First-principles data

HSE06 run on Pt7Ni [Fm-3m] finished: electronic DOS in a window of about ±0.2 eV centered on the Fermi energy = 0.736 states/eV per atom, spin polarisation of the electronic states near the Fermi level = -50.66 %, highest spin moment of any atom = 1.294 μB
PET-MAD-S 1.6 (machine-learned potential) run on lanthanum indium telluride LaInTe2 [R3m, no. 160], -1% axial strain in the [11-20] direction finished: cell volume per atom = 38.2 Å^3/atom
PBEsol run on calcium zirconium titanium nitride Ca2ZrTiN4 [P4mm, no. 99] finished: mh* (harmonic average over directions) = 0.484 m0, stiffness matrix element C11 = 150.4 GPa, stiffness matrix element C12 = 153.5 GPa, stiffness matrix element C13 = 89.67 GPa, stiffness matrix element C33 = 202.4 GPa
PBEsol run on intermetallic Mg6NiPtPd4 [I4/mmm, no. 139], +0.8% axial strain in the [001] direction finished: electronic DOS in a window of about ±0.4 eV centered on the Fermi energy = 0.295 states/eV per atom, strain energy = 0.196 meV/atom, longitudinal stress in uniaxial tension (+) or compression (−) = 0.546 GPa
HSE06 run on MgCdHgZnTe4 [Pm] finished: formation energy from the elements = -0.62 eV atom⁻¹
HSE06 run on Cd3 Hg1 Mg1 Se1 Te4 [Cm, no. 8] finished: ρ_calc = 5.669 g/cm3, average nearest-neighbor distance ⟨dNN⟩ = 2.754 Å, lattice parameter a = 23.76 Å, b lattice parameter = 4.578 Å, c = 6.444 Å, angle between the a and c axes of the conventional cell = 105.7 deg
HSE06+BSE run on zinc-blende ZnS [F-43m, no. 216], -3% [001] uniaxial strain, lateral dimensions fixed finished: BSE refractive index at 589 nm = 2.631; vs expt.: unstrained ZnS (zincblende, F-43m): refractive index = 2.26 (at 3000 nm)
PBEsol run on As3 In7 N3 Sb1 [Imm2, no. 44], -1.6% axial strain in the [001] direction finished: lowest Γ-point phonon frequency excluding acoustic modes (imaginary reported as negative) = 24.04 cm⁻¹
optB86b-vdW run on Al1 Cu1 O6 Si2 [R32, no. 155] finished: calculated band gap = 1.06 eV
HSE06 run on K6Cu2IBr3 [C2] finished: calculated minimum direct energy gap = 2.629 eV
TPSS run on Ir4As4Te3Se [R3] (remark: doubtful: it includes the strain energy of another functional's geometry) finished: formation energy from the elements = -0.39 eV atom⁻¹
PBEsol run on potassium lanthanum telluride KLaTe2 [R3m, no. 160] finished: stiffness matrix element C13 = 15.47 GPa, stiffness matrix element C33 = 43.54 GPa, stiffness matrix element C44 = 12.76 GPa, Poisson's ratio (Voigt–Reuss–Hill average) = 0.277, polycrystalline longitudinal elastic wave velocity vl = 3.071 km/s, polycrystalline transverse sound velocity = 1.706 km/s
Stillinger-Weber (force field) run on Cd3 Hg2 Se1 Te4 [R3m, no. 160], -0.8% biaxial strain parallel to (10-10) finished: lowest Γ-point phonon frequency excluding acoustic modes (imaginary reported as negative) = 25.91 cm⁻¹
PET-OMat-S (machine-learned potential) run on C1 N3 Nb4 [Cmm2, no. 35] finished: lowest Γ-point phonon frequency excluding acoustic modes (imaginary reported as negative) = 214.3 cm⁻¹
r2SCAN run on titanium gallium silicide TiGaSi [Cmcm, no. 63], (001)-plane biaxial strain: +2.4%, cell clamped out of plane finished: lowest Γ-point phonon frequency excluding acoustic modes (imaginary reported as negative) = 96.42 cm⁻¹
PBEsol run on α-tin monosulfide (remark: doubtful: it relaxed to a cell whose proportions differ from the given one's by over 8%) finished: calculated band gap = 0.56 eV; vs expt.: band gap = 1.07 eV
HSE03 run on Al3 B1 N2 Sb2 [Cm, no. 8] finished: electronic DOS in a window of about ±0.2 eV centered on the Fermi energy = 0.193 states/eV per atom
rVV10 run on N1 P1 Sc2 [P4/mmm, no. 123], under 1.5 GPa pressure (remark: without LO-TO splitting) finished: top zone-centre optical mode = 440 cm⁻¹
rSCAN run on titanium vanadium tungsten nitride TiVW2N4 [Pmm2, no. 25] finished: calculated band gap = 0.00 eV
PBEsol run on iron titanium fluoride FeTiF6 [P-1, no. 2], in the unit cell of MnTiF6 finished: net magnetic moment μ = 0.00 Bohr magnetons per atom
HSE06 run on magnesium cadmium telluride MgCd4Te5 [I-4m2, no. 119], -2% biaxial strain parallel to (001) finished: calculated band gap = 1.79 eV
PBEsol run on Sc2InGaN4 [P2/m] (remark: without LO-TO splitting) finished: top zone-centre optical mode = 649 cm⁻¹
PBEsol run on potassium niobium sulfide KNbS2 [P-6m2, no. 187] (remark: without LO-TO splitting) finished: top zone-centre optical mode = 412 cm⁻¹
HSE06 run on Sr2SiF8 [C2/m], +3% uniaxial strain along [001], other dimensions held (remark: without LO-TO splitting) finished: top zone-centre optical mode = 800 cm⁻¹